Computed values

According to DFT-PBE, KLiTe in #129 (under biaxial strain of +2% in the (001) plane) has a softest optical mode frequency at q = 0 (negative if unstable) of 68.06 cm-1. According to PET-OMat-S (machine-learned potential), an isolated sheet of HfTaSe4 (biaxial in-plane strain ε = -1.5%) has a softest optical mode frequency at q = 0 (negative if unstable) of 69.80 cm-1. According to SevenNet-l3i5 (machine-learned potential), Bi2RuFeO6 in R3 has a softest optical mode frequency at q = 0 (negative if unstable) of 77.65 cm-1. According to PET-OMAD-S (machine-learned potential), BaSe3 (barium triselenide) in #113 (under biaxial strain of +0.75% in the (001) plane) has a softest optical mode frequency at q = 0 (negative if unstable) of 55.45 cm-1. According to PET-OMAD-S (machine-learned potential), Hf2ZrCN2 in Imm2 has a softest optical mode frequency at q = 0 (negative if unstable) of 134.8 cm-1. According to DFT-PBEsol, LiBiO3 (lithium bismuthate) in #148 has a softest optical mode frequency at q = 0 (negative if unstable) of 88.39 cm-1, a mean high-frequency relative permittivity of 5.079 and a n_avg (long-wavelength limit, mean over directions) of 2.254. At the r2SCAN+D3(BJ) level, wurtzite indium arsenide shows a softest optical mode frequency at q = 0 (negative if unstable) of 40.59 cm-1. At the rigid-ion Morse (force field) level, MgAl2O4 (magnesium aluminate) in #74 (under biaxial strain of +2.4% in the (010) plane) shows a softest optical mode frequency at q = 0 (negative if unstable) of 201.4 cm-1. At the PBE+D3(BJ) level, WMoS2Se2 in #187 (+3% (0001) biaxial strain, out-of-plane dimension fixed) shows a softest optical mode frequency at q = 0 (negative if unstable) of 27.15 cm-1. At the PET-MAD-S 1.6+D3(BJ) (machine-learned potential) level, AsSbSeTe2 in #160 shows a softest optical mode frequency at q = 0 (negative if unstable) of 41.12 cm-1. At the PET-OMat-S+D3(BJ) (machine-learned potential) level, C40 chromium disilicide (at 3 GPa) shows a softest optical mode frequency at q = 0 (negative if unstable) of 218.8 cm-1. At the PET-OMat-S (machine-learned potential) level, ceria (CeO2) in #225 (ε_[110] = +1%, uniaxial) shows a softest optical mode frequency at q = 0 (negative if unstable) of 255.7 cm-1.